Computed values

We ran r2SCAN shifted to the HSE06 gap on AsFNi (space group P21, #4) and found that its n (λ = 589 nm, E at 45° to a) is 3.37, its refractive index nb at 589 nm is 5.95 and its refractive index at 589 nm at 42° to the c axis is 4.46.
When C17H14O6 (space group P-1, #2) is calculated with r2SCAN+rVV10 shifted to the HSE06 gap, the index of refraction at 589 nm along a principal axis tilted 16° from b is 1.53, the n (λ = 589 nm, E at 33° to a) is 2.04 and the refractive index at 589 nm at 32° to the c axis is 2.35.
We ran r2SCAN shifted to the HSE06 gap on Mg2PbRb4Sn (space group Amm2, #38) and found that its na(589 nm) is 3.64, its refractive index nb at 589 nm is 1.89 and its n (E ∥ c, λ = 589 nm) is 3.22.
We ran r2SCAN shifted to the HSE06 gap on O11P4Zn (space group P21/c, #14) and found that its refractive index nb at 589 nm is 1.56, its principal refractive index at 589 nm (axis nearly normal to the ab plane) is 1.58 and its n (λ = 589 nm, E at 8° to a) is 1.60.
We ran r2SCAN+U+rVV10 shifted to the HSE06 gap on Br5CoTl3 (space group I4/mcm, #140) and found that its refractive index for 589 nm light polarised normal to the c axis is 2.26 and its n (E ∥ c, λ = 589 nm) is 2.21.
When F11UZr2 (space group Ibam, #72) is calculated with r2SCAN+U shifted to the HSE06 gap, the na(589 nm) is 1.75, the refractive index nb at 589 nm is 1.89 and the n (E ∥ c, λ = 589 nm) is 1.73.
When C18H12N2S2 (space group C2, #5) is calculated with r2SCAN+rVV10 shifted to the HSE06 gap, the n (λ = 589 nm, E at 53° to a) is 1.87, the refractive index nb at 589 nm is 2.00 and the refractive index at 589 nm at 28° to the c axis is 2.03.
When O8RbUV2 (space group P-3m1, #164) is calculated with r2SCAN+U shifted to the HSE06 gap, the refractive index for 589 nm light polarised normal to the c axis is 1.91 and the n (E ∥ c, λ = 589 nm) is 1.97.
We ran r2SCAN shifted to the HSE06 gap + spin-orbit coupling on Cl2I2MgRb2 (space group I4/mmm, #139) and found that its refractive index for 589 nm light polarised normal to the c axis is 1.80 and its n (E ∥ c, λ = 589 nm) is 1.85.
When CaCdCs2I6 (space group P-3m1, #164) is calculated with r2SCAN+rVV10 shifted to the HSE06 gap, the refractive index for 589 nm light polarised normal to the c axis is 2.03 and the n (E ∥ c, λ = 589 nm) is 2.00.
When InKP2S7 (space group C2, #5) is calculated with r2SCAN shifted to the HSE06 gap, the refractive index at 589 nm normal to the ab plane is 2.23, the refractive index nb at 589 nm is 2.31 and the na(589 nm) is 2.34.
When InLaMnSe3 (space group P21/m, #11) is calculated with r2SCAN+rVV10 shifted to the HSE06 gap, the refractive index nb at 589 nm is 3.11, the refractive index at 589 nm at 26° to the c axis is 3.15 and the n (λ = 589 nm, E at 17° to a) is 3.25.
We ran r2SCAN shifted to the HSE06 gap + spin-orbit coupling on LiSr2YTe4 (space group P2/m) and found that its refractive index at 589 nm at 44° to the c axis is 2.79, its refractive index nb at 589 nm is 2.84 and its n (λ = 589 nm, E at 25° to a) is 2.92.
We ran r2SCAN+rVV10 shifted to the HSE06 gap on WMoTe2Se2 (space group P3m1) and found that its refractive index for 589 nm light polarised normal to the c axis is 4.89 and its n (E ∥ c, λ = 589 nm) is 3.77.
We ran r2SCAN+rVV10 shifted to the HSE06 gap on ordered Hg0.5Zn0.5Te (space group P-4m2, #115) and found that its refractive index for 589 nm light polarised normal to the c axis is 3.51 and its n (E ∥ c, λ = 589 nm) is 3.54.
When ORb4Te (space group Cmcm, #63) is calculated with r2SCAN+rVV10 shifted to the HSE06 gap, the na(589 nm) is 1.96, the refractive index nb at 589 nm is 2.06 and the n (E ∥ c, λ = 589 nm) is 2.06.